Calculated properties

β-Si3N4(0001) with 6.0 NH2 and 6.0 NH per nm², etch step (*N)2(*NH)Si(CF3) + HCl(g) → (*N)2(*NH)SiCl + CHF3(g) (HCl replacing CF3), 1.50 nm² cell / HSE06-D3(BJ)//r²SCAN+rVV10 with a CCSD(T) cluster correction (remark: not checked against measurements; a proton is already shared or passed in the adsorbed state) / E_ads = E(surface + reactant) − E(surface) − E(reactant) -0.93 eV